Calculated properties

Formula, Symmetry, Functional, Result, experiment
Li2BeO2, Pbcn, DFT-r2SCAN, density 2.39 g/cm^3; energy above the convex hull of competing phases 28 meV atom⁻¹; cohesive energy Ec 4.89 eV per atom, -
CdP4, No. 14, DFT-r2SCAN, density 3.79 g/cm^3; cohesive energy Ec 3.06 eV per atom, density 3.9 g/cm³ (monoclinic)
Be(N3)2, No. 84, r2SCAN+rVV10, formation energy per atom 0.1 eV per atom, -
Cs2ZrSeCl4, No. 99, PBE0, net magnetic moment μ 0.0 Bohr magnetons per atom, -
KAu(SO4)2, No. 15, r2SCAN+rVV10, formation energy per atom -1.4 eV per atom, -
CaNiSi2, No. 63, r2SCAN+rVV10, mean atomic volume 17 A^3/atom, -
CaY2H4O2, No. 139, DFT-r2SCAN, CBM effective mass 1.17 m₀, -
BaPoO3, R-3c, DFT-HSE06, computed E_gap 0.2 eV, -